rhombohedral Y3ZrO6 (R-3) | HSE06 | theoretical band gap 0.44 eV
orthorhombic ordered Sr2Ge0.5Si0.5S4 (Pmc21) | r²SCAN+rVV10 | magnetization M 0.00 μB per atom
Pr3Au5In (Amm2) | RPBE | DFT (RPBE) adsorption energy for H* -0.27 eV | DFT (RPBE) adsorption energy for O* -1.46 eV | difference in energy of adsorption (H minus O) at the GGA-RPBE level 1.19 eV
KYMg17 (R3m) | r2SCAN | average energy of a set of vacancies 0.99 eV